Calculated properties

Ti₆₃Al intermetallic (space group Fmm2, #42)
functional: DFT (r2SCAN)
mass density: 4.57 g/cm^3
ΔE vs. competing phases: 25 meV per atom
cohesive energy Ec: 4.67 eV atom⁻¹
DOS at EF: 0.83 per eV per atom

In₂Se₅ (indium selenide) (space group C2/m, #12)
functional: the study of doping limits (r2SCAN+rVV10, against HSE06's band edges)
p-type doping limit relative to the valence band maximum: 0.69 eV

Sc₂HfN₃ (scandium hafnium nitride) (space group P3̄m1, #164), (101̄2) facet
functional: DFT (r2SCAN)
electron work function: 2.02 eV

La₄Ir₂I (lanthanum iridium iodide) (space group R3̄m, #166)
functional: r2SCAN+rVV10
mass density: 7.72 g/cm^3
ΔE vs. competing phases: 26 meV per atom
cohesive energy Ec: 5.75 eV atom⁻¹
DOS at EF: 0.59 per eV per atom

Pb₁₅Zr₁₆OsO₄₈ (lead zirconium osmium oxide) (space group P1, #1)
functional: DFT (r2SCAN)
remark: the magnetic order is undecided
total magnetic moment per atom: 0.03 μB/atom

MnFeGa2 (space group P4/mmm), (111) surface
functional: DFT (r2SCAN)
energy of oxygen adsorption with the regularized-restored SCAN (r²SCAN) functional: -0.299 eV

Ba3SrO4 (space group Pm-3m), (210) surface
functional: DFT (r2SCAN)
γ_surf: 0.63 J/m^2

Ag₂AlBS₄ (space group I4̄, #82), Fᵢ
functional: r2SCAN, against HSE06's band edges
EC − ED: 2.56 eV
acceptor level position above Ev: 0.67 eV
ionisation energy of the defect's deepest level with respect to the closer band edge: 0.67 eV

LiGaSe₂ (lithium gallium selenide) (space group Pna2₁, #33), V_Ga[0], Ga-rich conditions
functional: DFT (r2SCAN)
defect formation enthalpy ΔHf: 4.55 eV

HfTi₂Al₅ intermetallic (space group I4/mmm, #139)
functional: DFT (r2SCAN)
theoretical bandgap energy: 0.00 eV

BeAl₂SiN₄ (space group I4̄2m, #121)
functional: DFT (r2SCAN)
volume: 9.4 Å3/atom

MgHgTe2 (space group I-42d), (110) surface
functional: HSE06, as a correction to r2SCAN+rVV10
HSE06-calculated ionization energy (IE): 5.82 eV
hybrid-functional (HSE06) electron affinity at the most stable facet: 4.18 eV